Computed values

TaPt (space group P4/nmm) by HSE12s => electronic DOS in a window of about ±0.2 eV centered on the Fermi energy 0.334 states/eV per atom, ⟨vF⟩ 7.202 10⁵ m/s
Ti2RhC (space group R-3m), (11-20) surface, d_slab = 4.4 Å by DFT-PBEsol => electronic DOS in a window of about ±0.2 eV centered on the Fermi energy 1.023 states/eV per atom
Zr8N2O3 (space group C2/m), (110) surface, d_slab = 5.5 Å by vdW-DF-cx => electronic DOS in a window of about ±0.2 eV centered on the Fermi energy 0.884 states/eV per atom
V2Mo2Al3 (space group R-3m) by PBEsol+SOC => electronic DOS in a window of about ±0.2 eV centered on the Fermi energy 0.772 states/eV per atom
SrSn4 (space group Cmcm), (110) surface, 9.1 Å film by DFT-HSE06 => electronic DOS in a window of about ±0.2 eV centered on the Fermi energy 0.431 states/eV per atom
NbPt2, slab model of the (110) surface, ≈10-Å-thick layer by WC => electronic DOS in a window of about ±0.2 eV centered on the Fermi energy 0.622 states/eV per atom
Ti2PtAl3 (space group Cmmm), (100) surface, 9.5 Å film by r²SCAN+SOC => electronic DOS in a window of about ±0.2 eV centered on the Fermi energy 0.602 states/eV per atom
Au3Ag4, slab model of the (001) surface, roughly 12 Å in thickness, outermost Ag sites occupied by Pd by DFT-PBEsol => electronic DOS in a window of about ±0.2 eV centered on the Fermi energy 0.344 states/eV per atom
GdCu2In (space group Fm-3m) by DFT (LDA) => electronic DOS in a window of about ±0.2 eV centered on the Fermi energy 0.389 states/eV per atom, ⟨vF⟩ 6.295 10⁵ m/s, spin polarisation of the electronic states near the Fermi level -17.66 %, maximum spin magnetic moment on a single atom 6.938 Bohr magnetons
Sc5RhAg4 (space group P4/mmm), (101) surface, 13.0 Å film by DFT-PBEsol => electronic DOS in a window of about ±0.2 eV centered on the Fermi energy 0.948 states/eV per atom
Ru3PtAl4 (space group R-3m), (11-20) surface, d_slab = 10.5 Å by DFT-PBEsol => electronic DOS in a window of about ±0.2 eV centered on the Fermi energy 0.580 states/eV per atom
MnMoP2 (space group P63/mmc) by DFT-r2SCAN => electronic DOS in a window of about ±0.2 eV centered on the Fermi energy 0.450 states/eV per atom, spin polarisation of the electronic states near the Fermi level -34.72 %, maximum spin magnetic moment on a single atom 2.572 Bohr magnetons
CoPdNi2 (space group I-4m2), (100) surface, 5.4 Å film by HISS (remark: doubtful: the cells may be in different spin or electronic states, so their differences needn't come from the stated change) => electronic DOS in a window of about ±0.2 eV centered on the Fermi energy 0.217 states/eV per atom, spin polarisation of the electronic states near the Fermi level -2.49 %, maximum spin magnetic moment on a single atom 2.033 Bohr magnetons
SrMgPt2Zn (space group I-4m2), (100) surface, d_slab = 8.3 Å by r²SCAN+SOC => electronic DOS in a window of about ±0.2 eV centered on the Fermi energy 0.488 states/eV per atom
RuPt5Pd4 (space group P4/mmm) by HSE12s => electronic DOS in a window of about ±0.2 eV centered on the Fermi energy 1.122 states/eV per atom
Hf4CN (space group I41md), (100) surface, d_slab = 7.5 Å by BEEF-vdW => electronic DOS in a window of about ±0.2 eV centered on the Fermi energy 0.750 states/eV per atom
TaSiC2 (space group Cm), (010) surface, d_slab = 4.9 Å by r²SCAN+SOC => electronic DOS in a window of about ±0.2 eV centered on the Fermi energy 0.189 states/eV per atom
Ag2Te3 (space group Immm), (010) surface, 4.3 Å film by r²SCAN+D3(BJ) => electronic DOS in a window of about ±0.2 eV centered on the Fermi energy 0.452 states/eV per atom
PtCu6 (space group I4/mmm), (001) surface, 11.4 Å film by HISS => electronic DOS in a window of about ±0.2 eV centered on the Fermi energy 0.241 states/eV per atom
Nb4VRu (space group P4/mmm), (110) surface, d_slab = 11.2 Å by DFT-HSE06 (remark: doubtful) => electronic DOS in a window of about ±0.2 eV centered on the Fermi energy 0.693 states/eV per atom
Hf3Cu (space group P4/mmm) by DFT-HSE06 => electronic DOS in a window of about ±0.2 eV centered on the Fermi energy 0.557 states/eV per atom, ⟨vF⟩ 2.965 10⁵ m/s
YCuSi (space group P63/mmc) by DFT-PBEsol => electronic DOS in a window of about ±0.2 eV centered on the Fermi energy 0.435 states/eV per atom
Sc5Bi (space group Cmmm) by GAM => electronic DOS in a window of about ±0.2 eV centered on the Fermi energy 1.655 states/eV per atom
CaYIr2Ga (space group Imm2) by r²SCAN+D3(BJ) => electronic DOS in a window of about ±0.2 eV centered on the Fermi energy 0.513 states/eV per atom
Ti3Ni3GeSi2 (space group P-62m), (10-10) surface, d_slab = 10.5 Å by DFT (LDA) => electronic DOS in a window of about ±0.2 eV centered on the Fermi energy 0.745 states/eV per atom
La5FeAg2 (space group Pbam), (010) surface, d_slab = 18.3 Å by DFT-PBEsol => electronic DOS in a window of about ±0.2 eV centered on the Fermi energy 1.108 states/eV per atom
Ti4CoAl3 (space group Cm), (010) surface, 6.0 Å film by DFT-HSE06 => electronic DOS in a window of about ±0.2 eV centered on the Fermi energy 0.567 states/eV per atom
Mg4AuZn3 (space group R-3m), (10-10) surface, d_slab = 6.6 Å by HSE03 => electronic DOS in a window of about ±0.2 eV centered on the Fermi energy 0.362 states/eV per atom
HfTiNi2Si2 (space group Pmn21), (100) surface, 5.5 Å film by DFT-PBEsol => electronic DOS in a window of about ±0.2 eV centered on the Fermi energy 1.014 states/eV per atom
Y2ZnIn (space group P4/mmm), (110) surface, d_slab = 10.1 Å by DFT (LDA) => electronic DOS in a window of about ±0.2 eV centered on the Fermi energy 1.009 states/eV per atom
MgLaSn (space group I4/mmm), (100) surface, d_slab = 4.5 Å by DFT-r2SCAN => electronic DOS in a window of about ±0.2 eV centered on the Fermi energy 0.681 states/eV per atom
Hf3Si, slab model of the (111) surface, ≈7-Å-thick layer by rMGGAC => electronic DOS in a window of about ±0.2 eV centered on the Fermi energy 1.104 states/eV per atom